At the HISS level, near-interface O vacancy in SiO2/Si(110) (2.6 Å into the amorphous SiO2 from interface 2, at a site bonded to 2 Si) (remark: one site in one model; a metastable level in HSE06; the carrier is trapped on other atoms nearby; its rebonding leaves an atom further out short of a bond; the same calculation in HSE06 missed its lab check) shows a thermodynamic charge-state transition energy (+2/+1) from the top of the silicon valence band of 0.27 eV.
According to HSE06, a single Si vacancy in the near-interface region of HfSiO4 on (001)-oriented Si (1.8 Å into the Si from interface 1, the upper (001) face of Si against HfSiO4, at a site bonded to 4 Si) (remark: one site in one model; a metastable level; a nearby site is lower; a lower state of another sort isn't counted; the defect moves or rebonds away from this site; includes a wider rearrangement of the stack; its rebonding leaves an atom further out short of a bond; not converged with the cell's size; this method missed its lab check) has a thermodynamic charge-state transition energy (0/-1) from the top of the silicon valence band of 0.90 eV, a distance of the (0/-1) trap level below E_C of Si of 0.23 eV, a trap energy E_T − E_V for the 0/-1 transition, with respect to the a-HfSiO4 valence band of 3.67 eV and an E_C − E_t (0/-1, a-HfSiO4) of 2.23 eV.